monoclinic HfO2 in P21/c, C on O's site next to Y on Hf's site, charge 0, spin 1/2, on the O site with 3 Hf at a mean 2.08 Å, about C1 symmetry, nucleus: Hf with 6 O at 2.07 to 2.27 Å and 1 C at 2.23 Å, 2.23 Å from the atom with the most spin
functional: HSE06
remark: the isotropic part lacks core polarization
principal ¹⁷⁷Hf hyperfine value (smallest in size): -18.6 MHz
principal ¹⁷⁷Hf hyperfine value (middle in size): -21.4 MHz
principal ¹⁷⁷Hf hyperfine value (largest in size): -22.6 MHz